First-principles data

Task: estimate the rev-vdW-DF2 result for an As substitutional on Se (next to 3 Ti) in TiMoSe2Te2 (#156) (1 of 8 replaced).
Answer: near-Fermi-level density of states (DOS, window half-width ≈ 0.4 eV) 0.417 states/eV per atom

Q: What does r²SCAN give for an Ag substitutional on Cu in SrNiCuSi (#187) (1 of 8 replaced)?
A: The near-Fermi-level density of states (DOS, window half-width ≈ 0.4 eV) is 0.465 states/eV per atom.

Task: estimate the MS0 result for a Cr substitutional on Mn in TiTaMn4 (#216) (1 of 16 replaced) (remark: doubtful: the cells may be in different spin or electronic states, so their differences needn't come from the stated change).
Answer: near-Fermi-level density of states (DOS, window half-width ≈ 0.4 eV) 0.822 states/eV per atom, spin polarisation in the vicinity of the Fermi level -8.97 %, net magnetic moment of the simulation cell (spin only) 15.79 μ_B and maximum spin magnetic moment on a single atom 2.338 μ_B

Q: What does rMS-RPBEl give for an In substitutional on Zn (9-fold site) in Pt2Zn3Sn2 (#194) (1 of 18 replaced)?
A: The near-Fermi-level density of states (DOS, window half-width ≈ 0.4 eV) is 0.263 states/eV per atom.

Task: estimate the HSE03 result for a neutral Bi monovacancy (site 1 of 2) in Sr8ZnBi5 (#82) (cell size N_atoms = 28).
Answer: near-Fermi-level density of states (DOS, window half-width ≈ 0.4 eV) 0.489 states/eV per atom

Task: estimate the GGA-PBEsol result for a Ru substitutional on Co in CoAuSn2 (#164) (1 of 9 replaced).
Answer: near-Fermi-level density of states (DOS, window half-width ≈ 0.4 eV) 0.589 states/eV per atom

Q: What does r²SCAN give for a neutral Tl-on-V antisite in Tl2VF6 (Fm-3m) (36-atom cell) (remark: doubtful: the cells may be in different spin or electronic states, so their differences needn't come from the stated change)?
A: The near-Fermi-level density of states (DOS, window half-width ≈ 0.4 eV) is 0.131 states/eV per atom.

Q: What does r²SCAN give for a neutral Pd-on-Y antisite in Mg3Y3PdCuAl (P3) (27-atom cell)?
A: The near-Fermi-level density of states (DOS, window half-width ≈ 0.4 eV) is 0.651 states/eV per atom.